{"compound": "V_O–H complex near the a-Al2O3/a-SiO2 interface", "system": "in the amorphous Al2O3, 0.6 Å away from interface 1", "method": "r2SCAN", "remark": "one site in one model; a lower structure may be missing; the passivant doesn't stay bonded at the defect; includes a wider rearrangement of the stack; an unsure charge correction; its depth differs with its charge; not checked against measurements", "binding energy (positive if bound) relative to interstitial H 3.6 Å into the amorphous SiO2, Fermi level at the VBM of amorphous Al2O3 [eV]": -0.04}